Computed values

Task: estimate the HSE06 (partly with r2SCAN force constants) + T-matrix and Boltzmann transport result for an interstitial Cr atom (Cr_i) in wurtzite AlN (1 × 10^20 defects per cm^3, each with charge +3 and 3 unpaired electrons, no phonon scattering by free carriers) (remark: the same calculation in r2SCAN missed its lab check on dopants that give free carriers; the defect's scattering is probably a little low; leaves out scattering by the defect's spin or reorientation).
Answer: ⟨τ_ph-def⁻¹⟩ at 2 THz (IFC perturbation only) 0.49 ns⁻¹, ⟨τ_ph-def⁻¹⟩ at 3 THz (IFC perturbation only) 3.4 ns⁻¹, ⟨τ_ph-def⁻¹⟩ at 4 THz (IFC perturbation only) 21 ns⁻¹, ⟨τ_ph-def⁻¹⟩ at 6 THz (IFC perturbation only) 100 ns⁻¹, ⟨τ_ph-def⁻¹⟩ at 8 THz (IFC perturbation only) 160 ns⁻¹ and ⟨τ_ph-def⁻¹⟩ at 12 THz (IFC perturbation only) 240 ns⁻¹

Task: estimate the r²SCAN result for a freestanding (111) thin film (t = 3.95 nm) of Rh (space group Fm-3m, #225) (number of atomic layers N = 18) (remark: magnetic here, unlike the bulk, perhaps spuriously; functionals differ widely on its moments).
Answer: Fermi-level DOS per atom 1.27 states/(eV atom)

Task: estimate the ωB97X-D3(BJ) result for gaseous ScCp2(SH) (name: bis(cyclopentadienyl)(sulfanyl)scandium).
Answer: shortest Sc–C bond length (central atom to ligand) 2.430 angstrom, max. central atom-ligand distance d(Sc-C) 2.452 angstrom, interatomic distance d(Sc-S) 2.430 angstrom, Cg–Sc–Cg angle (Cg = Cp ring centroid) 137 °, smallest Cp–Sc–S bond angle 108 ° and largest Cp(centroid)–Sc–S angle 114 °

Task: estimate the PBEsol on r2SCAN geometries result for an extra Ti atom in hydrogenated amorphous silicon nitride (SiN:H) with 20% H (charge +2, Fermi level at mid-gap, mean over cells' lowest sites) (remark: not checked against measurements; the glass is a bond-switching model).
Answer: solution energy with bulk titanium as the reference state 0.89 eV and solution energy relative to a free Ti atom -4.93 eV

Q: What does r2SCAN+rVV10 give for an unsupported (100) nanosheet comprising 6 cationic layers of orthorhombic Pca21-ZrO2 (polar axis c, 1×2 cell, bare, doped with 1 Ta for Zr and 1 N for O per 51 Å² cell, dopants in the middle layers) (remark: not checked against measurements; the doped film is only metastable)?
A: The ⟨ECoN⟩ of Ta is 5.4, the mean Ta–ligand bond length is 1.999 angstrom, the average atoms-in-molecules (AIM) charge on tantalum is 2.85 e, the average number of cations coordinated to N is 4, the mean N–ligand bond length is 2.180 angstrom and the average atoms-in-molecules (AIM) charge on nitrogen is -1.62 e.

Q: What does PBEsol ΔSCF on r2SCAN+rVV10 geometries give for an O atom (in C10H14IrO4; bonded to C and Ir; one of 3 alike) of the adsorbed product of the step O-H* + Ir(acac)3 → O-Ir(acac)2* + Hacac on (-111)-oriented monoclinic HfO2 after surface hydroxylation (2.3 × 10¹⁴ terminal and 2.3 × 10¹⁴ bridging OH groups/cm²) (θ = 0.76 nm⁻²) (remark: its lab check passed, but had no case like this; the product may have lower forms)?
A: The O 1s binding energy (referenced to the vacuum level of the adsorbate-free surface, calibrated to one measured line) is 537.32 eV and the O 1s CLS relative to the substrate component is 1.97 eV.

Q: What does r2SCAN+rVV10 give for the band of the antisymmetric C-H stretch of CH3 bonded to C (2 modes per cell) at the reacting site after the step O-H* + (O)2Hf(NEtMe)2* → (O)3Hf(NEtMe)* + HNEtMe (earlier: Hf(NEtMe)4 binds at O-H and loses NEtMe as HNEtMe, then the grafted group loses NEtMe as HNEtMe to another O-H) on a-SiO2 with 4.1 surface OH sites per nm² (1.5 nm² per periodic cell) (remark: such values missed their lab check in r2SCAN+rVV10; one small patch, and a learned potential made the glass; the product may have lower forms)?
A: The harmonic vibrational frequency (intensity-weighted average) is 3105 cm⁻¹, the Morse-corrected vibrational frequency is 2977 cm⁻¹ and the harmonic freq. (deuterated, H → D) is 2300 cm⁻¹.

Q: What does HSE give for a Si dangling bond (backed by three Si) with added NH2 near the Al2O3/Si(001) interface (0.9 Å inside the Si from interface 1, where its top (001) surface meets Al2O3) (remark: one site in one model; the passivant also bonds to other atoms; its depth differs with its charge)?
A: The net spin polarization N↑ − N↓ in charge state 0 is 0.00 μB.

Q: What does rev-vdW-DF2 give for the surface dissociation step CH3NH2* + * → CH2NH2* + H* on Si/Ti-terminated Ti5Si3(0001) (remark: the program warned about an electronic state)?
A: The carbon-hydrogen distance in the activated complex (bond being broken) is 1.51 angstrom, the TS imaginary mode frequency with a frozen slab (absolute value) is 976 cm⁻¹, the Bader charge on the adsorbate in the transition state (net) is -0.36 e and the ΔZPE‡ (forward) is -0.18 eV.

Task: estimate the PBE0-D3(BJ)/SMD//B3LYP-D4 with 12 explicit outer waters result for the aqueous equilibrium [Cu(C6H4N3)(H2O)] + C6H4N3⁻ ⇌ [Cu(C6H4N3)2]⁻ + H2O (ligand, in any protonation state: benzotriazole) (remark: the same calculation in ωB97M-V/SMD missed its lab check; the method's mean absolute error on like measurements is 3.3 log units).
Answer: log10 of the complex formation constant at 25 °C 6.6

Task: estimate the harmonic transition-state theory on r2SCAN+rVV10//rev-vdW-DF2 result for the reaction cyclo[CH2CH2CH2CHCH]* → cyclo[CH2CH2CHCHCH]* + H* on Al-terminated D023-ZrAl3(110) (remark: the same calculation in rev-vdW-DF2 missed its lab check on barriers).
Answer: log10(k_f/s⁻¹) at 200 °C 3.1, log10(k_f/s⁻¹) at 300 °C 4.8, log10(k_f/s⁻¹) at 400 °C 6.0, lg(k_rev/s⁻¹) at 300 °C, site-normalised, unit coverages 4.1 and log10 of the reactive sticking probability at 300 °C -4.4

Task: estimate the HSE06 ΔSCF on r2SCAN+rVV10 geometries result for an F atom (bonded to Ta; F-Ta 1.90 Å; one of 4 alike) of intact adsorbed TaF5 on Si(100)(2×1) with 0.5 ML OH and 0.5 ML H paired on each dimer, with OH confined to one side of the row (θ = 0.85 nm⁻²) (remark: its lab check passed, but had no case like this; the surface is metastable, as it has a lower form).
Answer: F 1s binding energy (referenced to the vacuum level of the adsorbate-free surface, calibrated to one measured line) 689.86 eV

Task: estimate the HISS + one-dimensional multiphonon theory with HSE06 coupling result for Ti-site Sc (Sc_Ti) in anatase (TiO2) (spin state with total moment 0 μB for defect charge +1 and 1 μB for defect charge 0) (remark: the same atoms are lower as another defect; the spin is unsure; may be a broken-symmetry spin state; the carrier changes its orbital on the way; the host also self-traps holes; from an extrapolated curve; such values missed their lab check badly, and real capture can be far faster).
Answer: hole capture cross section by direct multiphonon emission at 300 K for the defect in charge state 0 1e-14 cm²

Task: estimate the r²SCAN result for a Ga atom (bonded to 4 O; to 5 O without the defect; 3.90 Å from the defect) at interstitial H (charge -1; as a hydroxyl; nearest metals Zn at 2.2 Å, Ga at 2.6 Å, Ga at 2.7 Å, Ga at 2.8 Å and Ga at 2.9 Å) in a-Ga-Zn-O (cation ratio Ga:Zn = 5:1) (remark: not checked against measurements; a learned potential made the glass; metals trap two of the electrons; includes a lasting rearrangement of the glass; without the cell's charged background, about 0.2 eV higher per unit of positive charge; with the core hole its sign may differ).
Answer: initial-state chemical shift of the Ga 1s binding energy from its mean in the defect-free film -0.44 eV and defect-induced initial-state shift in the Ga 1s binding energy of the same atom -0.39 eV

Task: estimate the B3LYP-D4/C-PCM with no outer waters result for the aqueous [Mn(C6H4O2)2(H2O)]²⁻ ion (distorted trigonal bipyramidal, sextet, ligand bound by 4 phenolic O; ligand, in any protonation state: catecholate).
Answer: highest vibrational wavenumber in the harmonic approximation 3809 cm⁻¹

Q: What does r2SCAN+rVV10 give for a shorted capacitor of polar (Pca21) ZrO2 (001) between Ti-ended TiN(111) electrodes (8 cation planes thick, rock-salt TiN strained to fit the film, abrupt single-domain model, polarization counted from cubic fluorite, polarized from bottom to top, with one O moved from the film's outermost layer into the electrode at the bottom interface, one per 80 Å², neutral cell, planes counted from the interface that the polarization points away from) (remark: not checked against measurements; an electrode reconstructed; the defect may be spread over several sites)?
A: The plane-resolved DOS at E = E_F in cation plane no. 7 is 0.091 per eV per cation and the plane-resolved DOS at E = E_F in cation plane no. 8 is 0.34 per eV per cation.